Calculated properties

formula & space group & functional & density ρ [g/cm3] & ⟨d$_{NN}$⟩ [angstrom] & lattice constant a [angstrom] & unit cell dimension c [angstrom] & average distance between Pd and its 14 nearest neighbours [angstrom] & average distance between Ni and its 14 nearest neighbours [angstrom] \\
\hline
Hf$_{4}$Nb$_{4}$NiPd$_{3}$ & I4mm, No. 107 & r2SCAN & 11.39 & 2.732 & 4.805 & 18.49 & 3.006 & 2.996 \\